Calculated properties

Fe₈TaTi₇ (Pm-3m, cubic) was studied in DFT-r2SCAN, where its density equals 7.66 g/cm³, its energy above competing phases equals 17 meV/atom, its cohesive energy equals 5.07 eV/atom and its states at Fermi level equals 0.46 per eV per atom. Zr₂SBr₂ (P6₃/mmc, hexagonal) was studied in r²SCAN+D4, where its density equals 5.59 g/cm³ and its energy above competing phases equals -11 meV/atom. Fe₂Mn₂V₂Si₅ (Ibam, orthorhombic) was studied in DFT-r2SCAN, where its bulk modulus equals 169 GPa. Within DFT-HSE06, trizinc bis(orthophosphate) (Zn₃(PO₄)₂) (P-1, triclinic) is found to have a calculated least direct gap of 5.54 eV. Within r²SCAN+rVV10, VCuBiO₆ (P-1, triclinic) is found to have a largest atomic moment of 0.79 μB, a magnetisation of 0.00 T and a lead of parallel spins over the best other order of -13 meV per magnetic atom. Ta2Ru3 (Pnma) was studied in revTPSS, where its net moment equals 0.00 μB/atom. Al₃O₅ (P-1, triclinic) was studied in DFT-r2SCAN, where its calculated band gap equals 0.73 eV. Within r²SCAN+DMFT at 600 K with a fixed double counting, IrFe₃Ca₂Si₄ (P1, triclinic) (double counting: fixed, bands: r2scan, kelvin: 600) is found to have a magnetic ions' share of the states at the poorer edge of the gap by DMFT, taken as 0 if there is no gap or a wide band sets it of 0.00 %. Within DFT-r2SCAN, manganese(VI) oxide (MnO₃) (Pm-3m, cubic) is found to have a volume of 11.4 Å³/atom. Within DFT-HSE06, Mn₂Mg₃N₄ (Pmmn, orthorhombic) (remark: the magnetic order is undecided) is found to have a net moment of 0.00 μB/atom. Sc₂NiO₅ (P4₂/mbc, tetragonal) was studied in r²SCAN+U, where its net moment equals 0.00 μB/atom. LiBa2Sr2AlMo2O12 (I41/amd) was studied in HSEsol, where its volume equals 12.0 Å³/atom.